compound & symmetry & theory & result \\
\hline
MgMnTaO6 & P42nm & r²SCAN+U & quadrupole coupling size (Mn) 11.2 MHz; highest NQR line (Mn) 3.07 MHz; field gradient Vzz (Ta) 14.9 ×10²¹ V/m²; field gradient's asymmetry (Ta) 0.05; quadrupole coupling size (Ta) 1139 MHz; highest NQR line (Ta) 244 MHz \\
Pb2TiO4 & Pnma & DFT (r2SCAN) & hole mass (along b) 1.4 m_e; hole mass (along c) 1.6 m_e; hole mass (along a) 2.8 m_e \\
Cs3TlIn2Br6 & C2/m & r²SCAN+rVV10 shifted to the HSE06 gap & refractive index at 589 nm (perpendicular to the ab plane) 1.96; refractive index at 589 nm (along a) 1.98; refractive index at 589 nm (along b) 1.98 \\
henmilite (Ca2Cu[B(OH)4]2(OH)4) & - & r²SCAN+U & electrons per atom (filled shells, O 2p) 5.1; band centre from the valence band top (filled shells, O 2p) -3.78 eV \\
La6CoIr2 & P21/c & DFT (r2SCAN) & states at the Fermi level 1.04 per eV per atom \\
CsRbMoSe4 & P21/m & r²SCAN+rVV10 & electron density of states mass 4.2 m_e; effective density of conduction states at 300 K 2.2e+20 per cm³; distance to the next conduction band 0.00 eV; hole mass 1.1 m_e; hole density of states mass 2.4 m_e; effective density of valence states at 300 K 9.2e+19 per cm³ \\
Ga5Bi & Cmmm & DFT (r2SCAN) & permittivity at 633 nm (ε1) -40; permittivity at 633 nm (ε2) 25 \\
Mg4Ag3Sn & R-3m & DFT (r2SCAN) & plasma frequency 6.59 eV; rms Fermi velocity 10.8 ×10⁵ m/s; resistivity times mean free path 12.7 ×10⁻¹⁶ Ω m²; lowest plasma frequency 6.58 eV; highest plasma frequency 6.62 eV; resistivity times mean free path along best axis 12.6 ×10⁻¹⁶ Ω m² \\
Au2Zn2In & I4/mmm & DFT (r2SCAN) & energy of formation -0.2 eV per atom \\
BaCuFeF7 & C2 & r²SCAN+U & elastic constant (C46) 5.2 GPa \\
Ag2CdSnBr6 & R3 & r²SCAN+rVV10 & mean Bader charge (Ag) 0.53 e; mean Bader charge (Cd) 1.09 e; mean Bader charge (Sn) 1.21 e; mean Bader charge (Br) -0.56 e \\
iron arsenic sulfide & Pmn21 & DFT (r2SCAN) & field gradient Vzz (Fe) -8.72 ×10²¹ V/m²; field gradient's asymmetry (Fe) 0.56; field gradient Vzz (As) 22.6 ×10²¹ V/m²; field gradient's asymmetry (As) 0.81; quadrupole coupling size (As) 170 MHz; highest NQR line (As) 93.7 MHz \\